Computed values

Q: What does LDA on r2SCAN geometries give for 1/6[112̄](111) slip in Cd1 Se1 (F4̄3m) (glide-type plane, not shuffle) (remark: not checked against measurements)?
A: The γ_usf with in-plane atomic positions held fixed and relaxation along the plane normal is 669 mJ/m² and the γ-surface energy at the full slip vector, atoms relaxed only perpendicular to the slip plane is 9.9 mJ/m².

Q: What does r²SCAN give for shear displacement by [0001] across the (101̄0) plane in Ge (P6₃/mmc) (interplanar spacing 2.31 Å at the slip plane) (remark: not checked against measurements)?
A: The γ_usf with in-plane atomic positions held fixed and relaxation along the plane normal is 1260 mJ/m², the normalised shear displacement at the peak of the γ-line, out-of-plane relaxation only is 0.23 and the theoretical shear strength from the maximum slope of the γ-surface slip path, with relaxation only perpendicular to the slip plane is 12.78 GPa.

Q: What does r²SCAN give for 1/2[11̄0](111) slip in Rh (Fm3̄m) (remark: not checked against measurements)?
A: The γ_usf with in-plane atomic positions held fixed and relaxation along the plane normal is 968 mJ/m², the normalised shear displacement at the peak of the γ-line, out-of-plane relaxation only is 0.5 and the theoretical shear strength from the maximum slope of the γ-surface slip path, with relaxation only perpendicular to the slip plane is 13.37 GPa.

Task: estimate the HSE06 on r2SCAN geometries result for slip by 1/3[-12-10] on (10-10) in GaN (P63mc) (between atomic planes 0.92 Å apart, between its closer planes) (remark: not checked against measurements).
Answer: unstable SFE with both in-plane and out-of-plane relaxation 2765 mJ/m²